crystal; symmetry; method; result
Ba2MgAsP; No. 36; r2SCAN+rVV10; "field gradient Vzz (Mg) -1.08 ×10²¹ V/m²; field gradient's asymmetry (Mg) 0.50; quadrupole coupling size (Mg) 5.17 MHz; highest NQR line (Mg) 1.49 MHz; field gradient Vzz (As) -8.70 ×10²¹ V/m²; field gradient's asymmetry (As) 0.95"
LaYZn2Ga2; No. 164; r2SCAN; "field gradient Vzz (Zn) 7.06 ×10²¹ V/m²; field gradient's asymmetry (Zn) 0.00; quadrupole coupling size (Zn) 20.8 MHz; highest NQR line (Zn) 6.25 MHz; field gradient Vzz (Ga) 3.91 ×10²¹ V/m²; field gradient's asymmetry (Ga) 0.00"
CaLaMgAg; No. 99; r2SCAN; "field gradient Vzz (Ag) -2.23 ×10²¹ V/m²; field gradient's asymmetry (Ag) 0.00"
Sr2Ag2Al; No. 12; r2SCAN; "field gradient Vzz (Al) 1.38 ×10²¹ V/m²; field gradient's asymmetry (Al) 0.59; quadrupole coupling size (Al) 4.89 MHz; highest NQR line (Al) 1.38 MHz"
Ag3Sb; No. 25; r2SCAN; "field gradient Vzz (Sb) 11.6 ×10²¹ V/m²; field gradient's asymmetry (Sb) 0.78; quadrupole coupling size (Sb) 152 MHz; highest NQR line (Sb) 41.6 MHz"
Ca2GeSe4; No. 4; r2SCAN+rVV10; "field gradient Vzz (Ge) -1.74 ×10²¹ V/m²; field gradient's asymmetry (Ge) 0.12; quadrupole coupling size (Ge) 8.23 MHz; highest NQR line (Ge) 1.37 MHz"
Pd3Ga2; R-3m; r2SCAN; "field gradient Vzz (Ga) 6.30 ×10²¹ V/m²; field gradient's asymmetry (Ga) 0.00; quadrupole coupling size (Ga) 26.0 MHz; highest NQR line (Ga) 13.0 MHz"
Cs3Tl3HgBr8; No. 166; r2SCAN+rVV10; "field gradient Vzz (Cs) 5.96 ×10²¹ V/m²; field gradient's asymmetry (Cs) 0.64; quadrupole coupling size (Cs) 0.495 MHz; highest NQR line (Cs) 0.101 MHz; field gradient Vzz (Tl) -6.34 ×10²¹ V/m²; field gradient's asymmetry (Tl) 0.74"
HfTaO3N; No. 4; r2SCAN; "field gradient Vzz (Hf) -14.4 ×10²¹ V/m²; field gradient's asymmetry (Hf) 0.91; quadrupole coupling size (Hf) 1175 MHz; highest NQR line (Hf) 229 MHz; field gradient Vzz (Ta) -24.4 ×10²¹ V/m²; field gradient's asymmetry (Ta) 0.60"
FeHPO4; No. 62; r2SCAN+U; "field gradient Vzz (Fe) 7.50 ×10²¹ V/m²; field gradient's asymmetry (Fe) 0.45; field gradient Vzz (H) 0.39 ×10²¹ V/m²; field gradient's asymmetry (H) 0.96; quadrupole coupling size (H) 0.027 MHz; highest NQR line (H) 0.027 MHz"
RbAgCdTe2; No. 119; r2SCAN+rVV10; "field gradient Vzz (Cd) -0.98 ×10²¹ V/m²; field gradient's asymmetry (Cd) 0.00; field gradient Vzz (Te) -11.3 ×10²¹ V/m²; field gradient's asymmetry (Te) 0.46"
BaMgAu4In2; R-3m; r2SCAN; "field gradient Vzz (Ba) -2.39 ×10²¹ V/m²; field gradient's asymmetry (Ba) 0.00; quadrupole coupling size (Ba) 13.6 MHz; highest NQR line (Ba) 6.81 MHz; field gradient Vzz (Mg) 0.90 ×10²¹ V/m²; field gradient's asymmetry (Mg) 0.00"
Fr2NiPo2; No. 71; r2SCAN+rVV10; "field gradient Vzz (Fr) 20.7 ×10²¹ V/m²; field gradient's asymmetry (Fr) 0.51; field gradient Vzz (Ni) -12.7 ×10²¹ V/m²; field gradient's asymmetry (Ni) 0.02; quadrupole coupling size (Ni) 49.6 MHz; highest NQR line (Ni) 24.8 MHz"
ScPd2Ag; No. 123; r2SCAN; "field gradient Vzz (Sc) -0.31 ×10²¹ V/m²; field gradient's asymmetry (Sc) 0.00; quadrupole coupling size (Sc) 1.63 MHz; highest NQR line (Sc) 0.348 MHz; field gradient Vzz (Pd) -8.93 ×10²¹ V/m²; field gradient's asymmetry (Pd) 0.06"
Ni2TaIn; P4/mmm; r2SCAN; "field gradient Vzz (Ni) -2.74 ×10²¹ V/m²; field gradient's asymmetry (Ni) 0.00; quadrupole coupling size (Ni) 10.7 MHz; highest NQR line (Ni) 5.36 MHz; field gradient Vzz (Ta) 13.5 ×10²¹ V/m²; field gradient's asymmetry (Ta) 0.00"
TmMoO4Cl; C2/m; r2SCAN; "field gradient Vzz (Mo) 7.71 ×10²¹ V/m²; field gradient's asymmetry (Mo) 0.09; quadrupole coupling size (Mo) 4.10 MHz; highest NQR line (Mo) 1.23 MHz; field gradient Vzz (Cl) 4.25 ×10²¹ V/m²; field gradient's asymmetry (Cl) 0.46"
TaNb14Rh; No. 65; r2SCAN; "field gradient Vzz (Ta) 19.2 ×10²¹ V/m²; field gradient's asymmetry (Ta) 0.43; quadrupole coupling size (Ta) 1472 MHz; highest NQR line (Ta) 309 MHz; field gradient Vzz (Rh) 2.28 ×10²¹ V/m²; field gradient's asymmetry (Rh) 0.05"
Ca2IrSn8; No. 123; r2SCAN; "field gradient Vzz (Ca) 0.66 ×10²¹ V/m²; field gradient's asymmetry (Ca) 0.00; quadrupole coupling size (Ca) 0.650 MHz; highest NQR line (Ca) 0.139 MHz"
Hf5Ru4Pd; P4/mmm; r2SCAN; "field gradient Vzz (Pd) -3.01 ×10²¹ V/m²; field gradient's asymmetry (Pd) 0.00; quadrupole coupling size (Pd) 48.0 MHz; highest NQR line (Pd) 14.4 MHz"
Pr2Ni2Sn; Immm; r2SCAN; "field gradient Vzz (Ni) 5.35 ×10²¹ V/m²; field gradient's asymmetry (Ni) 0.53; quadrupole coupling size (Ni) 21.0 MHz; highest NQR line (Ni) 11.0 MHz; field gradient Vzz (Sn) -3.70 ×10²¹ V/m²; field gradient's asymmetry (Sn) 0.46"
LaYNi2Ga2; No. 164; r2SCAN; "field gradient Vzz (La) -10.7 ×10²¹ V/m²; field gradient's asymmetry (La) 0.00; quadrupole coupling size (La) 53.5 MHz; highest NQR line (La) 11.5 MHz; field gradient Vzz (Y) -2.18 ×10²¹ V/m²; field gradient's asymmetry (Y) 0.00"
MnCo5Ge3; No. 193; r2SCAN; "field gradient Vzz (Mn) -1.60 ×10²¹ V/m²; field gradient's asymmetry (Mn) 0.00; quadrupole coupling size (Mn) 12.8 MHz; highest NQR line (Mn) 3.83 MHz; field gradient Vzz (Ge) 8.05 ×10²¹ V/m²; field gradient's asymmetry (Ge) 0.25"
CuPtAsSe2; Cmc21; r2SCAN; "field gradient Vzz (Cu) 1.75 ×10²¹ V/m²; field gradient's asymmetry (Cu) 0.74; quadrupole coupling size (Cu) 9.34 MHz; highest NQR line (Cu) 5.07 MHz; field gradient Vzz (As) 15.6 ×10²¹ V/m²; field gradient's asymmetry (As) 0.05"
Tl2TeI2Cl4; No. 87; r2SCAN+rVV10; "field gradient Vzz (Tl) 2.47 ×10²¹ V/m²; field gradient's asymmetry (Tl) 0.00; field gradient Vzz (Te) -20.0 ×10²¹ V/m²; field gradient's asymmetry (Te) 0.00; field gradient Vzz (I) 48.0 ×10²¹ V/m²; field gradient's asymmetry (I) 0.00"
SrAlTaO5; C2/c; r2SCAN; "field gradient Vzz (Sr) 11.8 ×10²¹ V/m²; field gradient's asymmetry (Sr) 0.33; quadrupole coupling size (Sr) 86.7 MHz; highest NQR line (Sr) 14.3 MHz; field gradient Vzz (Al) -0.65 ×10²¹ V/m²; field gradient's asymmetry (Al) 0.88"
BaNbF6; No. 2; r2SCAN; "field gradient Vzz (Ba) 7.60 ×10²¹ V/m²; field gradient's asymmetry (Ba) 0.58; quadrupole coupling size (Ba) 43.4 MHz; highest NQR line (Ba) 22.9 MHz; field gradient Vzz (Nb) 10.1 ×10²¹ V/m²; field gradient's asymmetry (Nb) 0.55"
Ag2VF7; C2/c; r2SCAN; "field gradient Vzz (Ag) -8.19 ×10²¹ V/m²; field gradient's asymmetry (Ag) 0.89; field gradient Vzz (V) 1.14 ×10²¹ V/m²; field gradient's asymmetry (V) 0.96; quadrupole coupling size (V) 1.43 MHz; highest NQR line (V) 0.276 MHz"
Li2PbGeSe4; No. 8; r2SCAN; "field gradient Vzz (Li) 0.166 ×10²¹ V/m²; field gradient's asymmetry (Li) 0.04; quadrupole coupling size (Li) 0.161 MHz; highest NQR line (Li) 0.081 MHz; field gradient Vzz (Pb) -4.53 ×10²¹ V/m²; field gradient's asymmetry (Pb) 0.69"
Sr2Ca3Ga4; P21/c; r2SCAN; "field gradient Vzz (Sr) 5.44 ×10²¹ V/m²; field gradient's asymmetry (Sr) 0.69; quadrupole coupling size (Sr) 40.1 MHz; highest NQR line (Sr) 6.43 MHz"
TlCuZrTeS2; Cmcm; r2SCAN+rVV10; "field gradient Vzz (S) 2.95 ×10²¹ V/m²; field gradient's asymmetry (S) 0.30; quadrupole coupling size (S) 4.96 MHz; highest NQR line (S) 2.51 MHz"
HfTi3; No. 194; r2SCAN; "field gradient Vzz (Hf) 11.3 ×10²¹ V/m²; field gradient's asymmetry (Hf) 0.00; quadrupole coupling size (Hf) 922 MHz; highest NQR line (Hf) 198 MHz; field gradient Vzz (Ti) 1.92 ×10²¹ V/m²; field gradient's asymmetry (Ti) 0.23"
LaAc3Al4O12; No. 166; r2SCAN; "field gradient Vzz (La) -2.12 ×10²¹ V/m²; field gradient's asymmetry (La) 0.00; quadrupole coupling size (La) 10.6 MHz; highest NQR line (La) 2.27 MHz"